Calculated properties

We ran r2SCAN+rVV10 on Te(tBu)2 adsorbed on bare Cu(111) (adsorbed as the whole molecule, 0.67 per square nanometre) and found that its Q_Bader(adsorbate), net is 0.17 e and its adsorption-induced work function change is -1.26 eV.
When PF3 adsorbed on hydroxylated α-Al2O3(0001), with 15.3 bridging OH per nm² (coverage 0.73 per nm², intact) is calculated with r2SCAN+rVV10, the Q_Bader(adsorbate), net is -0.05 e and the change in vacuum level on adsorption is 0.36 eV.
We ran r2SCAN+rVV10 on SiCl4 on the fully Si–OH terminated 4H-SiC(0001) surface (adsorbed as the whole molecule, 1.02 per square nanometre) (remark: an idealized termination) and found that its Q_Bader(adsorbate), net is 0.02 e and its change in vacuum level on adsorption is -0.04 eV.
When NbCl5 on OH/H-terminated Si(100)-(2×1), one of each per dimer, with the OH groups all on one side of the dimer row (adsorbed as the whole molecule, 0.85 per square nanometre) is calculated with r2SCAN+rVV10, the Q_Bader(adsorbate), net is -0.13 e and the change in vacuum level on adsorption is 0.66 eV.